Formula; Symmetry; System; Method; Remark; Result
InGaZnO4 (amorphous, low density, 5.53 g/cm³); -; "O atom (of a hydroxyl; neighbours Ga at 2.05 Å (which has 4 O), In at 2.30 Å (6 O), In at 2.39 Å (5 O); H at 0.987 Å; 0.99 Å from the defect) at an O vacancy holding two H (charge +2; as one H on metal and a hydroxyl; the missing O was bonded to 2 In, 1 Ga and 1 Zn; nearest metals Ga at 1.7 Å, Zn at 2.0 Å, In at 2.6 Å, In at 2.9 Å and Ga at 3.1 Å)"; r2SCAN; "not checked against measurements; a learned potential made the glass; without the cell's charged background, about 0.2 eV higher per unit of positive charge; with the core hole its sign may differ"; "initial-state O 1s binding-energy shift (relative to its element's mean in the defect-free film) 1.18 eV; initial-state O 1s binding-energy shift (relative to the same atom without the defect) 1.36 eV"
gas-phase reaction Rh(Me-amd)(cod) → Rh(cod) + Me-amd; -; Me-amd: N,N'-dimethylacetamidinato, cod: 1,5-cyclooctadiene; ωB97M-V//PBE0-D3(BJ); "not checked against measurements; unsure, as CCSD(T) disagrees"; "bond dissociation enthalpy at 298 K 370.7 kJ/mol; Gibbs energy of reaction at 298 K and 1 bar 310 kJ/mol; Gibbs energy of reaction at 500 K and 1 bar 266 kJ/mol; Gibbs energy of reaction at 700 K and 1 bar 222 kJ/mol"
rutile TiO2 codoped with 1 La_Ti and 1 P_Ti per 8 f.u.; -; lowest-energy ordering found, stress-free lattice, symmetry P1, ideal rutile axes chosen so that a ≤ b, single domain, mechanically clamped response at 0 K; PBEsol; "the same calculation in r2SCAN+rVV10 missed its lab check; the rutile cell is partly reconstructed; undoped rutile TiO2 comes out much too soft"; "lowest principal static permittivity 14.7; middle principal static permittivity 26.7; highest principal static permittivity 33.3"
gaseous SnMe3(OiPr); -; name: isopropoxotrimethyltin; ωB97X-D3(BJ); -; "Hirshfeld charge on the Sn atom 0.58 e; Hirshfeld charge on each methyl ligand -0.11 e; Hirshfeld charge on the isopropoxo ligand -0.26 e"
a-InGaZnO (In:Ga:Zn = 3:1:2); -; "O atom (neighbours Zn at 1.86 Å (which has 4 O), Zn at 1.90 Å (4 O), In at 2.07 Å (5 O); 3.94 Å from the defect) at an O vacancy holding two H (charge 0; as two H on metals; the missing O was bonded to 1 In, 1 Ga and 2 Zn; nearest metals Zn at 1.9 Å, Ga at 1.9 Å, Zn at 2.2 Å, In at 2.8 Å and Ga at 3.4 Å)"; r²SCAN ΔSCF; "not checked against measurements; a learned potential made the glass"; core-level O 1s binding-energy shift (relative to its element's mean in the defect-free film) -0.54 eV
zinc blende Si0.5Ge0.5; -; iron in an interstitial position (Fe_i), an ordered alloy, charge +1, spin 3/2, about C3v symmetry, nucleus: Si with 4 Ge at 2.40 Å, 4.65 Å from the atom with the most spin, mean of 3 alike; DD-PBE0 on HSE06 geometries; the isotropic part lacks core polarization; "isotropic ²⁹Si hyperfine coupling a -3.38 MHz; axial ²⁹Si hyperfine coupling b (A∥ = a + 2b) -0.46 MHz"
the reaction Ti(NH2)Cl* → Ti(NH2)* + Cl* on N/Ti-terminated TiN(100); -; -; RPBE//rev-vdW-DF2; -; activation barrier from the adsorbed reactant 1.59 eV
α-diplatinum silicide; -; -; r²SCAN+SOC; not checked against measurements; "squared Drude plasma energy (along a) 34.2 eV²; squared Drude plasma energy (along c) 72.4 eV²"
the aqueous equilibrium [Fe(CN)4(H2O)2]⁻ + CN⁻ ⇌ [Fe(CN)5(H2O)]²⁻ + H2O; -; ligand, in any protonation state: cyanide; ωB97M-V/SMD//B3LYP-D4 with no outer waters; "this method missed its lab check; the method's mean absolute error on like measurements is 8.1 log units"; "log10 of the binding constant at 25 °C 13.8; standard Gibbs energy of reaction at 25 °C -79.0 kJ/mol"
diamond cubic Si; Fd-3m; Ta on Si's site, charge -1, spin 1, about Td symmetry, nucleus: Si with 3 Si at 2.34 Å and 1 Ta at 2.49 Å, 2.49 Å from the atom with the most spin, mean of 4 alike; DD-PBE0 on HSE06 geometries; -; net spin on the atom (in its Voronoi cell) 0.063 electrons
gas-phase bond fission of CH2FCN yielding CH2FC + N; -; parent molecule: fluoroacetonitrile; CCSD(T)//ωB97X-D3(BJ); not checked against measurements; bond dissociation energy at 0 K 8.87 eV
SiH/Mo5Si3(110) adlayer system with Si termination; -; supercell area of 1.01 nm²; optB88-vdW//rev-vdW-DF2; "not checked against measurements; lies above a mixture of thinner and denser layers in rev-vdW-DF2"; mean formation energy per adsorbate (4.0 per nm², against SiH4(g) and H2(g)) -0.38 eV
vacancy-compensated Y-doped Pca2₁ HfO2 (Y on 6.25% of cation sites, vacancies on 1.56% of O sites) with the dopants filling adjacent cation planes normal to b in turn; -; Hf30Y2O63 cell relaxed to zero stress, spatially uniform P reversal passing through the tetragonal configuration; r²SCAN+rVV10; -; "spontaneous polarization (half the charge switched along c) 49.3 μC/cm²; mean travel of the anions relative to the cations 0.537 Å; effective charge of an anion over its travel -1.95 e"
hydrogen interstitial (H_i) in amorphous In-Ga oxide with In:Ga = 1:1; -; 180-atom supercell, sample 6, E_F at the CBM, referenced to ½H2; HSE06 (relaxed in HSE06); "a learned potential made the glass; the activation energy is too high, to judge by measurements"; lowest formation energy plus long-range migration barrier (charge +1) 0.50 eV
hydroxylated monoclinic HfO2(-111), with 2.3 terminal OH and 2.3 bridging OH per nm²; -; C atom (bonded to H and 2 N) of intact adsorbed imidazole, coverage 0.76 per nm²; r²SCAN on r²SCAN+rVV10 geometries; -; "Bader charge of C (ground state) 1.10 e; Bader charge of C (with the core hole, counting its charge) -0.19 e; adsorbate's gain of Bader electrons with the core hole (which overstates the charge transfer) 0.15"
adsorbed CH3C(C)CC(CH3)CO on Ru(10-11); -; -; optB88-vdW//rev-vdW-DF2; the same calculation in rev-vdW-DF2 missed its lab check; formation energy (against CH4(g), H2O(g) and H2(g)) 5.12 eV
N at the Σ5 (310)[001] symmetric tilt grain boundary in fcc Rh; -; at interstitial sites, 1.09 atoms nm⁻² of solute; r²SCAN + Landauer transport; "this method missed its lab check on pure metals' clean boundaries; may not be converged"; "specific resistance added to the clean boundary's 0.008 fΩ m²; specific resistance 0.533 fΩ m²; mean electron reflection probability 55.7 %; Landauer conductance per area 1.046 ×10¹⁵ S/m²"
gas-phase reaction Mg(tBu)2 → MgH(tBu) + Me2C=CH2; -; -; transition-state theory on CCSD(T)//PBE0-D3(BJ); not checked against measurements; "log10 of the high-pressure rate constant in s⁻¹ (200 °C) -1.7; log10 of the high-pressure rate constant in s⁻¹ (300 °C) 1.1; log10 of the high-pressure rate constant in s⁻¹ (400 °C) 3.1"
second transition state in the aqueous oxidation of the Si-H bond of Si(SiH3)(CH3)(OH)-H (a cluster model of silicon with carbon) by peracetic acid; -; "3 further explicit waters, etchant at 1 mol/L, multistep oxidation; at this point: H-O forms, Si-H breaks and O-O breaks"; ωB97M-V/SMD//B3LYP-D4; -; "Si-H Wiberg bond order (bond to the leaving group) 0.65; intrinsic atomic orbital charge on the central Si 1.21 e; intrinsic atomic orbital charge on the leaving H -0.17 e"
Si2 adsorbate on Al3Ta(110), Al-terminated; -; -; optB88-vdW//rev-vdW-DF2; the same calculation in rev-vdW-DF2 missed its lab check; formation energy (against SiH4(g) and H2(g)) 0.28 eV
O* + HF* → F* + OH* on Cu(111); -; -; RPBE//rev-vdW-DF2; not checked against measurements; reaction energy (each species adsorbed separately) -0.46 eV
amorphous In-Ga-Zn oxide (In:Ga:Zn = 5:1:6); -; "O atom (bonded to 1 Ga and 2 Zn; 3.47 Å from the defect) at an O vacancy (charge 0; the missing O was bonded to 1 In and 3 Zn; nearest metals In at 1.5 Å, Zn at 1.8 Å, Zn at 1.9 Å, Zn at 2.6 Å and Zn at 3.0 Å)"; r2SCAN; "such values missed their lab check; a learned potential made the glass"; "quadrupole coupling C_Q of ¹⁷O -3.13 MHz; field-gradient asymmetry η 0.81"
dissociative electron capture by NiH yielding Ni⁻ + H in the gas phase; -; -; B2GP-PLYP-D3(BJ)//ωB97X-D3(BJ); "not checked against measurements; the double hybrid and the other functionals disagree; spin-contaminated"; thermochemical threshold energy at 0 K 0.94 eV
gaseous Mo(NtBu)(OH); -; name: (tert-butylimido)(hydroxo)molybdenum; PBE0-D3(BJ)//ωB97X-D3(BJ); not checked against measurements; "vertical ionization energy 7.47 eV; adiabatic ionization energy 6.98 eV; vertical electron affinity 0.57 eV; adiabatic electron affinity 0.64 eV; anion vertical detachment energy 0.63 eV"
cubic carbon; Fd-3m; titanium substitutional (Ti_C), charge -1, spin 1/2, about D2d symmetry, nucleus: C with 4 C at 1.54 Å, 4.36 Å from the atom with the most spin, mean of 8 alike; r²SCAN on HSE06 geometries; in a test radical the isotropic part was over 25% off the all-electron value; "isotropic ¹³C hyperfine coupling a 3.12 MHz; axial ¹³C hyperfine coupling b (A∥ = a + 2b) 0.31 MHz"
Ta; Im-3m; Zn on Ta's site; r2SCAN; the same calculation in PBEsol missed its lab check; "relaxation volume -3.4 Å³; slope of the formation energy with tensile biaxial strain in the (110) plane 41 meV/%; slope of the formation energy with tensile strain under uniaxial stress along [100] 11 meV/%"
Ni(Me-amd)2 adsorbed on Ni/Si-terminated NiSi(111) precovered with 2.6 Si per nm²; -; 1.54 nm² cell, Me-amd: N,N'-dimethylacetamidinate; rev-vdW-DF2; the surface itself rearranges; "net Bader charge on the adsorbate -1.17 e; work function change on adsorption -1.65 eV; highest harmonic wavenumber of the adsorbate 3071 cm-1"
Ir(CH2CCH2)(CO)3(ads) → Ir(CO)3(ads) + CH2CCH2(ads) on Ir(111); -; -; r²SCAN+rVV10//rev-vdW-DF2; "the same calculation in rev-vdW-DF2 missed its lab check; a lower path, on which other bonds change too, may exist"; activation barrier from the adsorbed reactant 0.96 eV
SnS-structured monolayer GeS; -; at +4% strain along the armchair axis with the other axis held, in a form with the polar displacement turned along the zigzag axis, on the polar form's lattice; r2SCAN; not checked against measurements; energy relative to the polar form 1174.24 meV per 4-atom cell
acetylacetone (enol) adsorbed on bare θ-TaN(0001), ending in Ta; -; molecular adsorbate, areal density 1.12 nm⁻²; rev-vdW-DF2; "the same calculation in r2SCAN+rVV10 missed its lab check; the surface is metastable, as it has a lower form"; adsorption energy (negative if bound) -3.64 eV
β-silicon carbide; -; bromine substitutional on carbon (Br_C); r²SCAN with HSE06 band edges; -; "transition level above valence band (+2/+1) 1.78 eV; transition level below conduction band (+2/+1) 0.45 eV"
hexagonal tantalum disilicide; P6222; vacancy-assisted silver migration, replacing tantalum, with a tantalum-site vacancy as its partner; optB86b-vdW on r²SCAN geometries; not checked against measurements; solute-vacancy binding energy (positive if they attract) 0.18 eV